Simulation summary

Task: estimate the DFT-PBEsol result for IrRhZnIn (P-43m).
Answer: bulk modulus B0 203 GPa

Task: estimate the hybrid DFT (HSE06) result for the SrIrZnSn (11-20) surface (R3m) (slab thickness = 8.8 Å) (remark: doubtful).
Answer: electron affinity (EA) 3.66 eV